First-principles data

Formula	Case	Theory	Remark	Shortest axis of the pseudocubic unit cell [Å]	Intermediate-length cell edge in the pseudocubic setting [Å]	Maximum pseudocubic lattice parameter [Å]
monoclinic (P21/c) HfO2 with Y on 6.25% of the cation sites and Ta on 6.25% of the cation sites	clamped to the polar phase's (001) plane at -2% biaxial strain, in its own lowest orientation, one quasi-random Hf28Y2Ta2O64 cell	r2SCAN+rVV10	not checked against measurements	4.929	5.134	5.339